CuPt-ordered Ga$_2$PAs was studied in HSE06, where its calculated bandgap energy equals 1.89 eV. Experiment gives GaP0.5As0.5 (alloy, F-43m) a band gap of 2.05 eV. Li$_4$OBr$_2$ (I4/mmm) was studied in LDA (remark: without LO-TO splitting), where its maximum zone-center phonon frequency (no LO-TO splitting) equals 548 cm⁻¹.